DFT results

Compound, System, Theory, Remark, Result
Si(110) surface with all other sites capped by H, "band of the Si-H stretch of SiH bonded to three Si (one mode per cell) at the reacting site after the step NH3(g) → NH2* + H* (at two bonded surface atoms (bare Si and bare Si)), computational cell 1.3 nm² in area", DFT-PBEsol, "not checked against measurements; the product may have lower forms; rough, from few k-points", total in-plane IR intensity per cell (both components added) 72 km/mol
OH-terminated amorphous SiO2 (4.1 OH nm⁻²), "band of the Si-O stretch of O bonded to Hf and Si (mixed with the symmetric Hf-O stretch of O bonded to Hf and Si; the higher in wavenumber of 2 such; one mode per cell) at the reacting site after the step O-H* + O-HfCl3* → (O)2HfCl2* + HCl (earlier: HfCl4 binds at O-H and loses Cl as HCl), computational cell 1.5 nm² in area", rev-vdW-DF2, "not checked against measurements; one small patch, and a learned potential made the glass; the product may have lower forms", infrared band strength per cell for out-of-plane polarisation 260 km/mol